Simulation summary

| formula | space group | case | theory | result |
|---|---|---|---|---|
| monoclinic Ba3LaZr2Ti2N8 | Cm, no. 8 | - | r²SCAN+rVV10 | width of the clear window above the lowest plasmon 0.10 eV; width of the hyperbolic range of photon energy 0.11 eV; chroma C* 6; lightness L* 56; redness a* -3; yellowness b* -5 |
| Hf2TiPt3Zn3 | Cmcm | (131) surface | r²SCAN | surface energy 1.8 J/m² |